Computed values

[Fe(C₂H₃O₂)₂(H₂O)₄](aq), octahedral, quintet, ligand bound by 2 carboxyl O; ligand, in any protonation state: acetate by ωB97M-V/SMD//B3LYP-D4 with no outer waters => Fe partial atomic charge (IAO) 1.41 e, mean intrinsic atomic orbital charge per acetate ligand -0.76 e, mean IAO fragment charge per aquo ligand 0.02 e, q_IAO(most positive H) 0.430 e, atomic spin population of iron 3.79
[Fe(C₆H₄O₂)₃]³⁻(aq), octahedral, sextet, ligand bound by 6 phenolic O; ligand, in any protonation state: catecholate by ωB97M-V/SMD//B3LYP-D4 with no outer waters => Fe partial atomic charge (IAO) 1.83 e, mean intrinsic atomic orbital charge per catecholate ligand -1.61 e, atomic spin population of iron 4.26